{"formula": "SrPbSnTiO6", "sg": "I-4", "case": "under biaxial strain of +1.5% in the (100) plane", "xc": "PET-OMat-S (machine-learned potential)", "energy relative to the unstrained cell [meV/atom]": 4.826, "mean in-plane stress, positive in tension [GPa]": 3.750}
{"formula": "InGa3Al2N6", "sg": "Cm", "case": "uniaxially strained by +1% along [010]", "xc": "MACE-MPA-0 (machine-learned potential)", "energy relative to the unstrained cell [meV/atom]": 0.949, "uniaxial stress, positive in tension [GPa]": 2.533}
{"formula": "In5N2P2As", "sg": "I-4m2", "case": "under biaxial strain of -1% in the (001) plane", "xc": "PET-OMAD-S (machine-learned potential)", "energy relative to the unstrained cell [meV/atom]": 1.383, "mean in-plane stress, positive in tension [GPa]": -1.046}
{"formula": "YScAlN3", "sg": "Imm2", "case": "uniaxially strained by +3.6% along [001], zero transverse strain", "xc": "PET-OMat-S (machine-learned potential)", "energy relative to the unstrained cell [meV/atom]": 17.43, "uniaxial stress, positive in tension [GPa]": 12.59}